First-principles data

## dehydrated a-SiO2 surface carrying free OH groups (1.4 per nm²) alongside strained, exposed Si atoms, C atom (bonded to 2 H, N and C; one of 4 alike) of intact adsorbed SiH2(NEt2)2, adsorbate coverage of 0.69 per nm²
PBEsol ΔSCF on r2SCAN+rVV10 geometries results
remark: not checked against measurements; one small patch, and a learned potential made the glass; the surface is metastable, as it has a lower form; at best metastable, as a reacted form is lower
core-level C 1s binding-energy shift relative to C bonded to 2 H, N and C in gaseous SiH2(NEt2)2: 0.86 eV

## hydroxylated α-Al2O3(0001) (15.3 bridging OH/nm²), C atom (in C8H8O2Ru; bonded to H, 2 C and Ru; C-C 1.43 to 1.52 Å, C-Ru 2.25 Å; one of 2 alike) of the adsorbed product of the step Ru(chd)(CO)3 → Ru(chd)(CO)2* + CO (chd = 1,3-cyclohexadiene), adsorbate coverage of 0.73 per nm²
PBEsol ΔSCF on r2SCAN+rVV10 geometries results
remark: not checked against measurements; the product may have lower forms
core-level C 1s binding-energy shift (relative to C bonded to H, 2 C and Ru in gaseous Ru(chd)(CO)3, C-C 1.43 to 1.51 Å, C-Ru 2.22 Å): -1.63 eV

## (0001) face of ruthenium with 25% of its hcp hollows filled by oxygen in a 2×2 superstructure, C atom (bonded to 4 C; one of 2 alike) of intact adsorbed 2,2,6,6-tetramethyl-3,5-heptanedione (enol), adsorbate coverage of 0.57 per nm²
PBEsol ΔSCF on r2SCAN+rVV10 geometries results
remark: not checked against measurements
core-level C 1s binding-energy shift (relative to C bonded to 4 C in gaseous Hthd, a mean over 2 such atoms, after adding the adsorbate-free surface's work function): -0.14 eV

## HfO2(-111) (monoclinic, hydroxylated, 2.3 terminal OH nm⁻² + 2.3 bridging OH nm⁻²), C atom (in C8H18HfO2; bonded to 3 H and C; one of 6 alike) of the adsorbed product of the step O-H* + O-Hf(OtBu)3* → (O)2Hf(OtBu)2* + tBuOH (earlier: Hf(OtBu)4 binds at O-H and loses OtBu as tBuOH), adsorbate coverage of 0.76 per nm²
r2SCAN ΔSCF on r2SCAN+rVV10 geometries results
remark: not checked against measurements; the product may have lower forms
core-level C 1s binding-energy shift (relative to C bonded to 3 H and C in gaseous Hf(OtBu)4): -0.38 eV
initial-state part of the C 1s shift (relative to C bonded to 3 H and C in gaseous Hf(OtBu)4): 0.47 eV
final-state (screening) part of the C 1s shift (relative to C bonded to 3 H and C in gaseous Hf(OtBu)4): -0.85 eV

## clean Cu(111), C atom (bonded to H and 2 C, and to Cu of the surface; one of 4 alike) of intact adsorbed CpH, adsorbate coverage of 1.14 per nm²
PBEsol ΔSCF on r2SCAN+rVV10 geometries results
remark: not checked against measurements
core-level C 1s binding-energy shift (relative to C bonded to H and 2 C in gaseous CpH, a mean over 4 such atoms, after adding the adsorbate-free surface's work function): -1.20 eV

## clean Si(100)-p(2×2) with buckled dimers, C atom (in C4H12NSi; bonded to 3 H and C; one of 2 alike) of reacted SiH2(NEt2)2 (split into C4H12NSi (on Si) and C4H10N (on Si)), adsorbate coverage of 0.42 per nm²
r2SCAN ΔSCF on r2SCAN+rVV10 geometries results
remark: not checked against measurements; other products may be lower
C 1s binding energy shift vs. C bonded to 3 H and C in gas-phase BDEAS: 0.02 eV
initial-state part of the C 1s shift (relative to C bonded to 3 H and C in gaseous SiH2(NEt2)2): 1.57 eV
final-state (screening) part of the C 1s shift (relative to C bonded to 3 H and C in gaseous SiH2(NEt2)2): -1.55 eV

## 4H-silicon carbide (P63mc), Ti–O defect pair (Ti_Si–O_i), 4H polytype, charge 0, on the C site with 4 Si at 1.88 to 1.90 Å and the Si site with 4 C at 1.88 to 1.89 Å, atom: C with 1 O at 1.41 Å, 2 Si at 1.81 Å and 1 Ti at 2.04 Å, 1.4 Å from the defect
PBEsol ΔSCF on r2SCAN geometries results
remark: such values missed their lab check
C 1s binding energy shift with respect to the corresponding site in the pristine bulk: 0.67 eV
C 1s core-level binding energy shift relative to the average over C sites in the perfect crystal: 0.65 eV

## clean Cu2O(111) slab, C atom (in C2F3O2; bonded to 2 O and C) of reacted CF3COOH (split into C2F3O2 (on Cu) and H (on O)), adsorbate coverage of 0.81 per nm²
HSE06 ΔSCF on r2SCAN+rVV10 geometries results
remark: not checked against measurements; another termination may be more stable; the surface is metastable, as it has a lower form; includes a rearrangement of the slab; other products may be lower; less sure, as electrons probably drifted into a level that the hole pulls down
C 1s core-level shift with respect to C bound to 2 O and another C in gaseous CF3COOH: -3.04 eV

## 0.5 ML O(3-fold hollow)/Mo(110)-(2×1), C atom (bonded to 3 H and C; one of 2 alike) of intact adsorbed iPrOH, adsorbate coverage of 0.89 per nm²
RPBE ΔSCF on r2SCAN+rVV10 geometries results
remark: not checked against measurements; the hole is probably overscreened in this small cell
core-level C 1s binding-energy shift (relative to C bonded to 3 H and C in gaseous iPrOH, a mean over 2 such atoms, after adding the adsorbate-free surface's work function): -0.23 eV

## Ge(100)-(2×1), with one H on each dimer atom, C atom (in C4H12NSi; bonded to 3 H and C; one of 2 alike) of the adsorbed product of the step Ge-H* + SiH2(NEt2)2 → Ge-SiH2(NEt2)* + HNEt2, coverage 0.78 per nm²
r2SCAN ΔSCF on r2SCAN+rVV10 geometries results
remark: not checked against measurements; the product may have lower forms
C 1s binding energy shift vs. C bonded to 3 H and C in gas-phase BDEAS: -0.70 eV
initial-state part of the C 1s shift (relative to C bonded to 3 H and C in gaseous SiH2(NEt2)2): 0.42 eV
final-state (screening) part of the C 1s shift (relative to C bonded to 3 H and C in gaseous SiH2(NEt2)2): -1.12 eV

## bare Ir(111), C atom (bonded to H, 2 C and Ru; C-C 1.42 to 1.44 Å, C-Ru 2.24 Å; one of 5 alike) of intact adsorbed RuCp2, coverage 0.98 per nm²
PBEsol ΔSCF on r2SCAN+rVV10 geometries results
remark: not checked against measurements; partly dissociated, with a bond stretched by over 18%; at best metastable, as a reacted form is lower; a charge-transfer final state, so the main line may lie higher
C 1s CLS (reference: C bonded to H, 2 C and Ru in RuCp2 gas, adsorbate-free surface WF added): 0.07 eV

## clean β-Si3N4(0001) slab, C atom (in C4H10AlO; bonded to 3 H and C; one of 2 alike) of the adsorbed product of the step AlMe2(OiPr) → AlMe(OiPr)* + Me*, adsorbate coverage of 0.67 per nm²
PBEsol ΔSCF on r2SCAN+rVV10 geometries results
remark: not checked against measurements; the surface is metastable, as it has a lower form; the product may have lower forms
C 1s binding energy shift relative to C bonded to 3 H and C in gas-phase AlMe2(OiPr): 0.30 eV

## clean TiN(100) slab, C atom (in C9H21O3Ti; bonded to H, O and 2 C; one of 3 alike) of the adsorbed product of the step Ti(OiPr)4 → Ti(OiPr)3* + OiPr*, adsorbate coverage of 0.86 per nm²
RPBE ΔSCF on r2SCAN+rVV10 geometries results
remark: not checked against measurements; not fully relaxed in its magnetic state; the product may have lower forms; the hole is probably overscreened in this small cell
core-level C 1s binding-energy shift (relative to C bonded to H, O and 2 C in gaseous Ti(OiPr)4, after adding the adsorbate-free surface's work function): -1.35 eV

## clean AlN(10-10) slab, C atom (in CH3; bonded to 3 H, and to Al of the surface) of reacted AlMe2(OiPr) (split into C4H10AlO (on Al and N) and CH3 (on Al)), adsorbate coverage of 0.59 per nm²
r2SCAN ΔSCF on r2SCAN+rVV10 geometries results
remark: not checked against measurements; other products may be lower
C 1s core-level shift with respect to C bound to 3 H and Al in gaseous dimethylaluminum isopropoxide: -1.88 eV
initial-state part of the C 1s shift (relative to C bonded to 3 H and Al in gaseous AlMe2(OiPr)): -0.55 eV
final-state effect on the C 1s BE shift relative to C bonded to 3 H and Al in gaseous AlMe2(OiPr): -1.33 eV

## fluorinated w-ZnO(10-10), 11.9 F nm⁻², C atom (bonded to O and 2 C; one of 2 alike) of intact adsorbed acetylacetone (enol), adsorbate coverage of 0.75 per nm²
HSE06 ΔSCF on r2SCAN+rVV10 geometries results
remark: not checked against measurements; the surface is metastable, as it has a lower form; at best metastable, as a reacted form is lower; a bond of the surface opens; less sure, as electrons probably drifted into a level that the hole pulls down
C 1s XPS chemical shift vs. C bonded to O and 2 C in gaseous acetylacetone, C–O 1.25 Å, C–C 1.43–1.50 Å: 1.23 eV

## SiO2/4H-SiC(1-100) interface, C atom (bonded to 1 C at 1.49 Å and 3 Si at 1.95 to 2.00 Å; bonded to the added C; 1.1 Å into the 4H-SiC from the interface) at interstitial C (charge +2; 0.9 Å into the 4H-SiC from the interface) in a stack
HSE06 ΔSCF results
remark: atoms' shifts narrowly missed their lab check; one small model of the interface; includes a wider rearrangement of the stack; atoms move off their sites
C 1s core-level shift (CLS) referenced to the average binding energy inside the 4H-SiC with the defect absent: 2.37 eV

## bare rutile SnO2(110), C atom (in C3H9Si; bonded to 3 H and Si; C-Si 1.88 Å) of reacted SiMe3Cl (split into C3H9Si (on O) and Cl (on Sn)), coverage 0.78 per nm²
r2SCAN ΔSCF on r2SCAN+rVV10 geometries results
remark: not checked against measurements; other products may be lower
C 1s photoelectron line shift in binding energy, with C coordinated to 3 H and one Si in TMCS vapor set to zero: -0.03 eV
initial-state part of the C 1s shift relative to C bonded to 3 H and Si in gaseous SiMe3Cl: 1.21 eV
core-hole screening contribution to the carbon 1s shift relative to C bonded to 3 H and Si in gaseous Me3SiCl: -1.24 eV

## clean Pt(111), C atom (in C2H5; bonded to 2 H and C, and to Pt of the surface; one of 2 alike) of the adsorbed product of the step ZnEt* → Zn* + Et* (earlier: ZnEt2 dissociates at its bond to Et), adsorbate coverage of 0.94 per nm²
RPBE ΔSCF on r2SCAN+rVV10 geometries results
remark: not checked against measurements; the program warned about the relaxation's electronic state; the product may have lower forms
C 1s CLS (reference: C bonded to 3 H and C in gas-phase Et2Zn, work function φ of the adsorbate-free surface added): -1.50 eV